Computed values

Lead replacing indium (Pb_In) in monoclinic Al2InAs3 [Cc] (1 in every 8 substituted) was studied in HSE, where its computed max. energy gap near E_F equals 1.181 eV and its computed HOMO-LUMO gap equals 0.000 eV.
Within MACE-MPA-0 (machine-learned potential), tetragonal PtCo2Si2(100) surface [P4/mbm] (d_slab = 16.5 Å) is found to have a surface formation energy of 1.76 J m⁻².
Within PBEsol+U, orthorhombic Ti2HfGeO8(010) surface [Immm] (d_slab = 9.7 Å) (remark: doubtful: it includes the strain energy of another functional's geometry) is found to have a surface formation energy of 1.20 J m⁻².
Within GGA-PBEsol, monoclinic SnGe2SiSe4S4 [P2] is found to have an electron band mass of 0.47 m₀.
Within GGA-PBEsol, a neutral Al-on-Y antisite in Y2Cu3Zn4Al [P-4m2] (40-atom cell) (remark: doubtful: it relaxed to a cell whose proportions differ from the given one's by over 8%) is found to have a near-Fermi-level density of states (DOS, window half-width ≈ 0.4 eV) of 0.479 states/eV per atom.
Tin-site rhenium in kesterite-type Cu2ZnSnSe4 (1 in 5) was studied in HSE (remark: doubtful: it includes the strain energy of another functional's geometry), where its ΔE_sub equals 2.64 eV.
orthorhombic VMoW2O8(100) surface [Cmm2] (d_slab = 10.2 Å) was studied in GGA-PBEsol, where its total magnetic moment per atom equals 0.08 μB/atom.
Tin replacing tantalum (Sn_Ta) in orthorhombic TaLaO4 (1 in every 4 substituted) was studied in PBE0-1/3, where its computed HOMO-LUMO gap equals 3.991 eV, its total magnetic moment per cell equals 1 Bohr magnetons and its largest local magnetic moment (spin contribution) equals 0.822 Bohr magnetons.